Compound; Symmetry; Functional; Holes' least distance to the next band, among the states near their edge [eV]; Hole mass in the lightest direction [mₑ]; Hole mass in the heaviest direction [mₑ]; Holes' distance to the next band at their edge [eV]
tetragonal BiAsO4; I41/a; r2SCAN+D4; 0.26; 1.17; 1.49; 0.54